First-principles data

Q: What does r²SCAN + SOC + Boltzmann transport with a constant mean free path give for SrGaSn in P63/mmc (r²SCAN geometry) (remark: not checked against measurements)?
A: The orbital contribution to the transverse MR ratio (3-axis avg., B·λ = 100 T·nm) is 2.5 %, the orbital contribution to the transverse MR ratio (3-axis avg., B·λ = 1000 T·nm) is 56 %, the longitudinal orbital magnetoresistance Δρ/ρ at Bℓ = 100 T nm, averaged over three axes is 0.27 % and the longitudinal orbital magnetoresistance Δρ/ρ at Bℓ = 1000 T nm, averaged over three axes is 5.5 %.

Q: What does r²SCAN + Boltzmann transport with a constant mean free path give for CaAg2Ge2 in I4/mmm (r2SCAN structure) (remark: not checked against measurements)?
A: The orbital contribution to the transverse MR ratio (3-axis avg., B·λ = 100 T·nm) is 0.66 %, the orbital contribution to the transverse MR ratio (3-axis avg., B·λ = 1000 T·nm) is 22 %, the longitudinal orbital magnetoresistance Δρ/ρ at Bℓ = 100 T nm, averaged over three axes is 0.29 % and the longitudinal orbital magnetoresistance Δρ/ρ at Bℓ = 1000 T nm, averaged over three axes is 12 %.

Task: estimate the HSE06 + Boltzmann transport with a constant mean free path result for B33 TiNi in Cmcm (crystal structure from r2SCAN, cell edges a, c, b in order of increasing length) (remark: not checked against measurements).
Answer: orbital contribution to the transverse MR ratio (3-axis avg., B·λ = 100 T·nm) 1.1 %, orbital contribution to the transverse MR ratio (3-axis avg., B·λ = 1000 T·nm) 33 %, longitudinal orbital magnetoresistance Δρ/ρ at Bℓ = 100 T nm, averaged over three axes 0.48 % and longitudinal orbital magnetoresistance Δρ/ρ at Bℓ = 1000 T nm, averaged over three axes 7.6 %

Task: estimate the r²SCAN + Boltzmann transport with a constant mean free path result for LiHg3 in P63/mmc (r2SCAN structure) (remark: not checked against measurements).
Answer: orbital contribution to the transverse MR ratio (3-axis avg., B·λ = 100 T·nm) 2.6 %, orbital contribution to the transverse MR ratio (3-axis avg., B·λ = 1000 T·nm) 55 %, longitudinal orbital magnetoresistance Δρ/ρ at Bℓ = 100 T nm, averaged over three axes 1.0 % and longitudinal orbital magnetoresistance Δρ/ρ at Bℓ = 1000 T nm, averaged over three axes 18 %

Task: estimate the r²SCAN + SOC + Boltzmann transport with a constant mean free path result for SrPd2Bi2 in P21/m (r²SCAN meta-GGA geometry, axes labelled c, a, b from longest to shortest) (remark: not checked against measurements; without dispersion, so weakly bound layers or chains may lie too far apart).
Answer: orbital contribution to the transverse MR ratio (3-axis avg., B·λ = 100 T·nm) 2.2 %, orbital contribution to the transverse MR ratio (3-axis avg., B·λ = 1000 T·nm) 49 %, longitudinal orbital magnetoresistance Δρ/ρ at Bℓ = 100 T nm, averaged over three axes 1.1 % and longitudinal orbital magnetoresistance Δρ/ρ at Bℓ = 1000 T nm, averaged over three axes 15 %

Task: estimate the r²SCAN + Boltzmann transport with a constant mean free path result for monoclinic TaS3 in P21/m (r²SCAN meta-GGA geometry, axes labelled c, a, b from longest to shortest) (remark: not checked against measurements; without dispersion, so weakly bound layers or chains may lie too far apart).
Answer: orbital contribution to the transverse MR ratio (3-axis avg., B·λ = 100 T·nm) 2.3 %, orbital contribution to the transverse MR ratio (3-axis avg., B·λ = 1000 T·nm) 150 %, longitudinal orbital magnetoresistance Δρ/ρ at Bℓ = 100 T nm, averaged over three axes 0.68 % and longitudinal orbital magnetoresistance Δρ/ρ at Bℓ = 1000 T nm, averaged over three axes 25 %

Task: estimate the r²SCAN + SOC + Boltzmann transport with a constant mean free path result for B2 YCd in Pm-3m (r2SCAN structure) (remark: not checked against measurements).
Answer: orbital contribution to the transverse MR ratio (3-axis avg., B·λ = 100 T·nm) 1.2 %, orbital contribution to the transverse MR ratio (3-axis avg., B·λ = 1000 T·nm) 24 %, longitudinal orbital magnetoresistance Δρ/ρ at Bℓ = 100 T nm, averaged over three axes 0.22 % and longitudinal orbital magnetoresistance Δρ/ρ at Bℓ = 1000 T nm, averaged over three axes 5.9 %

Q: What does LAK + Boltzmann transport with a constant mean free path give for Ba2Mg3Si4 in C2/m (r²SCAN meta-GGA geometry, axes labelled c, a, b from longest to shortest) (remark: not checked against measurements)?
A: The orbital contribution to the transverse MR ratio (3-axis avg., B·λ = 100 T·nm) is 7.8 %, the orbital contribution to the transverse MR ratio (3-axis avg., B·λ = 1000 T·nm) is 220 %, the longitudinal orbital magnetoresistance Δρ/ρ at Bℓ = 100 T nm, averaged over three axes is 3.4 % and the longitudinal orbital magnetoresistance Δρ/ρ at Bℓ = 1000 T nm, averaged over three axes is 45 %.

Q: What does PBEsol + Boltzmann transport with a constant mean free path give for Hf5CuSb3 in P63/mcm (r²SCAN geometry) (remark: not checked against measurements)?
A: The orbital contribution to the transverse MR ratio (3-axis avg., B·λ = 100 T·nm) is 2.8 %, the orbital contribution to the transverse MR ratio (3-axis avg., B·λ = 1000 T·nm) is 55 %, the longitudinal orbital magnetoresistance Δρ/ρ at Bℓ = 100 T nm, averaged over three axes is 1.5 % and the longitudinal orbital magnetoresistance Δρ/ρ at Bℓ = 1000 T nm, averaged over three axes is 25 %.

Q: What does PBEsol + Boltzmann transport with a constant mean free path give for YNiSn in Pnma (r²SCAN meta-GGA geometry, axes labelled c, a, b from longest to shortest) (remark: not checked against measurements)?
A: The orbital contribution to the transverse MR ratio (3-axis avg., B·λ = 100 T·nm) is 2.4 %, the orbital contribution to the transverse MR ratio (3-axis avg., B·λ = 1000 T·nm) is 49 %, the longitudinal orbital magnetoresistance Δρ/ρ at Bℓ = 100 T nm, averaged over three axes is 1.4 % and the longitudinal orbital magnetoresistance Δρ/ρ at Bℓ = 1000 T nm, averaged over three axes is 25 %.

Q: What does r²SCAN + SOC + Boltzmann transport with a constant mean free path give for CaCu5-type SrCu5 (r²SCAN geometry) (remark: not checked against measurements)?
A: The orbital contribution to the transverse MR ratio (3-axis avg., B·λ = 100 T·nm) is 2.6 %, the orbital contribution to the transverse MR ratio (3-axis avg., B·λ = 1000 T·nm) is 55 %, the longitudinal orbital magnetoresistance Δρ/ρ at Bℓ = 100 T nm, averaged over three axes is 1.2 % and the longitudinal orbital magnetoresistance Δρ/ρ at Bℓ = 1000 T nm, averaged over three axes is 21 %.

Q: What does r²SCAN + SOC + Boltzmann transport with a constant mean free path give for TaRhTe4 in Pmn21 (r²SCAN geometry, a < b < c setting) (remark: not checked against measurements; without dispersion, so weakly bound layers or chains may lie too far apart; its Fermi surface is small, so slight doping could change this greatly)?
A: The orbital contribution to the transverse MR ratio (3-axis avg., B·λ = 100 T·nm) is 5.2 %, the orbital contribution to the transverse MR ratio (3-axis avg., B·λ = 1000 T·nm) is 160 %, the longitudinal orbital magnetoresistance Δρ/ρ at Bℓ = 100 T nm, averaged over three axes is 1.2 % and the longitudinal orbital magnetoresistance Δρ/ρ at Bℓ = 1000 T nm, averaged over three axes is 8.0 %.

Task: estimate the LAK + Boltzmann transport with a constant mean free path result for Y5Ir3 in P63/mcm (r²SCAN geometry) (remark: not checked against measurements; the structure isn't fully relaxed).
Answer: orbital contribution to the transverse MR ratio (3-axis avg., B·λ = 100 T·nm) 3.3 %, orbital contribution to the transverse MR ratio (3-axis avg., B·λ = 1000 T·nm) 83 %, longitudinal orbital magnetoresistance Δρ/ρ at Bℓ = 100 T nm, averaged over three axes 1.5 % and longitudinal orbital magnetoresistance Δρ/ρ at Bℓ = 1000 T nm, averaged over three axes 20 %

Q: What does LAK + Boltzmann transport with a constant mean free path give for SrHg2Sn2 in C2/m (r²SCAN geometry, b < c < a setting) (remark: not checked against measurements)?
A: The orbital contribution to the transverse MR ratio (3-axis avg., B·λ = 100 T·nm) is 3.7 %, the orbital contribution to the transverse MR ratio (3-axis avg., B·λ = 1000 T·nm) is 99 %, the longitudinal orbital magnetoresistance Δρ/ρ at Bℓ = 100 T nm, averaged over three axes is 1.8 % and the longitudinal orbital magnetoresistance Δρ/ρ at Bℓ = 1000 T nm, averaged over three axes is 29 %.

Task: estimate the LAK + Boltzmann transport with a constant mean free path result for BaPd2Bi2 in P21/m (r²SCAN meta-GGA geometry, axes labelled c, a, b from longest to shortest) (remark: not checked against measurements; without dispersion, so weakly bound layers or chains may lie too far apart).
Answer: orbital contribution to the transverse MR ratio (3-axis avg., B·λ = 100 T·nm) 3.4 %, orbital contribution to the transverse MR ratio (3-axis avg., B·λ = 1000 T·nm) 65 %, longitudinal orbital magnetoresistance Δρ/ρ at Bℓ = 100 T nm, averaged over three axes 1.7 % and longitudinal orbital magnetoresistance Δρ/ρ at Bℓ = 1000 T nm, averaged over three axes 23 %

Q: What does LAK + Boltzmann transport with a constant mean free path give for CsCl-type LaTl (r²SCAN geometry) (remark: not checked against measurements)?
A: The orbital contribution to the transverse MR ratio (3-axis avg., B·λ = 100 T·nm) is 0.62 %, the orbital contribution to the transverse MR ratio (3-axis avg., B·λ = 1000 T·nm) is 27 %, the longitudinal orbital magnetoresistance Δρ/ρ at Bℓ = 100 T nm, averaged over three axes is 0.24 % and the longitudinal orbital magnetoresistance Δρ/ρ at Bℓ = 1000 T nm, averaged over three axes is 7.5 %.

Q: What does LAK + Boltzmann transport with a constant mean free path give for LaIr4B4 in P42/n (r2SCAN structure) (remark: not checked against measurements)?
A: The orbital contribution to the transverse MR ratio (3-axis avg., B·λ = 100 T·nm) is 2.1 %, the orbital contribution to the transverse MR ratio (3-axis avg., B·λ = 1000 T·nm) is 52 %, the longitudinal orbital magnetoresistance Δρ/ρ at Bℓ = 100 T nm, averaged over three axes is 1.1 % and the longitudinal orbital magnetoresistance Δρ/ρ at Bℓ = 1000 T nm, averaged over three axes is 28 %.

Task: estimate the PBEsol + Boltzmann transport with a constant mean free path result for FeB-type TiB (r²SCAN geometry, b < c < a setting) (remark: not checked against measurements).
Answer: orbital contribution to the transverse MR ratio (3-axis avg., B·λ = 100 T·nm) 0.34 %, orbital contribution to the transverse MR ratio (3-axis avg., B·λ = 1000 T·nm) 18 %, longitudinal orbital magnetoresistance Δρ/ρ at Bℓ = 100 T nm, averaged over three axes 0.11 % and longitudinal orbital magnetoresistance Δρ/ρ at Bℓ = 1000 T nm, averaged over three axes 5.5 %

Task: estimate the r²SCAN + Boltzmann transport with a constant mean free path result for Ca5Hg3 in I4/mcm (r²SCAN geometry) (remark: not checked against measurements).
Answer: orbital contribution to the transverse MR ratio (3-axis avg., B·λ = 100 T·nm) 7.8 %, orbital contribution to the transverse MR ratio (3-axis avg., B·λ = 1000 T·nm) 120 %, longitudinal orbital magnetoresistance Δρ/ρ at Bℓ = 100 T nm, averaged over three axes 3.4 % and longitudinal orbital magnetoresistance Δρ/ρ at Bℓ = 1000 T nm, averaged over three axes 33 %

Q: What does r²SCAN + Boltzmann transport with a constant mean free path give for HfSb in P213 (r²SCAN geometry) (remark: not checked against measurements)?
A: The orbital contribution to the transverse MR ratio (3-axis avg., B·λ = 100 T·nm) is 0.79 %, the orbital contribution to the transverse MR ratio (3-axis avg., B·λ = 1000 T·nm) is 26 %, the longitudinal orbital magnetoresistance Δρ/ρ at Bℓ = 100 T nm, averaged over three axes is 0.20 % and the longitudinal orbital magnetoresistance Δρ/ρ at Bℓ = 1000 T nm, averaged over three axes is 4.9 %.

Q: What does PBEsol + Boltzmann transport with a constant mean free path give for Sc3MgRu2 in P4/mmm (r²SCAN geometry) (remark: not checked against measurements)?
A: The orbital contribution to the transverse MR ratio (3-axis avg., B·λ = 100 T·nm) is 2.1 %, the orbital contribution to the transverse MR ratio (3-axis avg., B·λ = 1000 T·nm) is 35 %, the longitudinal orbital magnetoresistance Δρ/ρ at Bℓ = 100 T nm, averaged over three axes is 0.46 % and the longitudinal orbital magnetoresistance Δρ/ρ at Bℓ = 1000 T nm, averaged over three axes is 6.5 %.

Task: estimate the r²SCAN + SOC + Boltzmann transport with a constant mean free path result for YWC2 in Pnma (r2SCAN structure, axes b < a < c) (remark: not checked against measurements).
Answer: orbital contribution to the transverse MR ratio (3-axis avg., B·λ = 100 T·nm) 3.0 %, orbital contribution to the transverse MR ratio (3-axis avg., B·λ = 1000 T·nm) 79 %, longitudinal orbital magnetoresistance Δρ/ρ at Bℓ = 100 T nm, averaged over three axes 0.76 % and longitudinal orbital magnetoresistance Δρ/ρ at Bℓ = 1000 T nm, averaged over three axes 15 %

Q: What does LAK + Boltzmann transport with a constant mean free path give for Mg3Sn in P63/mmc (r2SCAN structure) (remark: not checked against measurements)?
A: The orbital contribution to the transverse MR ratio (3-axis avg., B·λ = 100 T·nm) is 2.7 %, the orbital contribution to the transverse MR ratio (3-axis avg., B·λ = 1000 T·nm) is 72 %, the longitudinal orbital magnetoresistance Δρ/ρ at Bℓ = 100 T nm, averaged over three axes is 1.3 % and the longitudinal orbital magnetoresistance Δρ/ρ at Bℓ = 1000 T nm, averaged over three axes is 23 %.

Task: estimate the PBEsol + Boltzmann transport with a constant mean free path result for C14 MoBe2 in P63/mmc (r2SCAN structure) (remark: not checked against measurements).
Answer: orbital contribution to the transverse MR ratio (3-axis avg., B·λ = 100 T·nm) 2.7 %, orbital contribution to the transverse MR ratio (3-axis avg., B·λ = 1000 T·nm) 61 %, longitudinal orbital magnetoresistance Δρ/ρ at Bℓ = 100 T nm, averaged over three axes 1.1 % and longitudinal orbital magnetoresistance Δρ/ρ at Bℓ = 1000 T nm, averaged over three axes 19 %